formula & system & functional & remark & min. La–F dist. [angstrom] & average change in bond vectors far from the dopants [angstrom] \\
\hline
unsupported 6-cation-layer ZrO$_{2}$ ($\bar{1}$11) slab cleaved from the monoclinic P21/c phase & bare, doped with 1 La for Zr and 1 F for O per 44 Å² cell, dopants in the middle layers & r2SCAN+rVV10 & not checked against measurements & 2.41 & 0.03 \\